{"compound": "MgAl2PbO6", "space_group": "R3", "system": "on the lattice of MgAl2GeO6", "method": "PBEsol", "elastic constant C33 [GPa]": 349.4, "elastic constant C44 [GPa]": 125.0, "Poisson's ratio (Hill average)": 0.299, "longitudinal speed of sound in a polycrystal [km/s]": 7.848, "transverse speed of sound in a polycrystal [km/s]": 4.200, "elastic Debye temperature [K]": 668.8}
{"compound": "Li3Mg", "space_group": "Pm-3m, cubic", "system": "keeping the MgGa3 lattice", "method": "HSE06", "theoretical band gap [eV]": 0.00}
{"compound": "AlInB2P4", "space_group": "P3m1, trigonal", "method": "HSE12", "theoretical band gap [eV]": 0.67}
{"compound": "Fe2CoGe", "space_group": "P4/mmm", "method": "HSE06", "remark": "doubtful", "elastic constant C44 [GPa]": 86.60, "Poisson's ratio (Hill average)": 0.269}
{"compound": "Lu6TeO12", "space_group": "R-3, rhombohedral", "method": "HSE06", "density [g/cm³]": 9.196, "mean distance to the nearest neighbour [Å]": 2.072, "lattice constant a [Å]": 9.660, "lattice constant c [Å]": 9.180, "mean distance from the Lu site to its 6 nearest neighbours [Å]": 2.259}
{"compound": "SnNd2LaO", "space_group": "P4/mmm, tetragonal", "system": "under biaxial strain of -1% in the (001) plane", "method": "HISS", "theoretical band gap [eV]": 0.00}
{"compound": "GaSc2Y3N6", "space_group": "Pmm2, orthorhombic", "method": "PBEsol", "formation energy [eV/atom]": -1.57}
{"compound": "CsBH2F2", "space_group": "Imm2, orthorhombic", "method": "HSE06", "volume [Å³/atom]": 18.0}
{"compound": "In2CuAsSe2", "space_group": "I-4m2, tetragonal", "method": "PBEsol", "elastic constant C44 [GPa]": 31.53, "Poisson's ratio (Hill average)": 0.328, "longitudinal speed of sound in a polycrystal [km/s]": 3.993, "transverse speed of sound in a polycrystal [km/s]": 2.020, "elastic Debye temperature [K]": 229.3}
{"compound": "Co3GeSi", "space_group": "Cmcm, orthorhombic", "method": "PET-OMat-S (machine-learned potential)", "shear modulus (Hill average) [GPa]": 75.25, "Young's modulus (Hill average) [GPa]": 198.5, "Poisson's ratio (Hill average)": 0.319, "longitudinal speed of sound in a polycrystal [km/s]": 6.083, "transverse speed of sound in a polycrystal [km/s]": 3.136, "elastic Debye temperature [K]": 456.1}
{"compound": "PF3", "space_group": "P63, hexagonal", "method": "MVS", "electron effective mass [m_e]": 2.17}
{"compound": "SnLi2GeSe4", "space_group": "Cm, monoclinic", "system": "keeping the Li2SnGeS4 lattice", "method": "PBEsol", "electron effective mass [m_e]": 0.25}
{"compound": "AlLiSe2", "space_group": "Fdd2, orthorhombic", "method": "DSH", "median energy of the optical transitions [eV]": 7.966}
{"compound": "GaLiY", "space_group": "C2/m, monoclinic", "method": "SevenNet-0 (machine-learned potential)", "remark": "doubtful: it relaxed to a cell whose proportions differ from the given one's by over 8%", "volume [Å³/atom]": 20.9}
{"compound": "TiSi3O8", "space_group": "P2/m, monoclinic", "system": "under biaxial strain of +0.5% in the (001) plane", "method": "SevenNet-0 (machine-learned potential)", "energy relative to the unstrained cell [meV/atom]": 0.640, "mean in-plane stress, positive in tension [GPa]": 2.362}
{"compound": "Hf2Se", "space_group": "P63/mmc, hexagonal", "method": "PET-MAD-S 1.6 (machine-learned potential)", "shear modulus (Hill average) [GPa]": 63.09, "Young's modulus (Hill average) [GPa]": 157.1, "elastic constant C11 [GPa]": 146.6, "elastic constant C12 [GPa]": 66.19, "elastic constant C13 [GPa]": 65.97, "elastic constant C33 [GPa]": 265.0}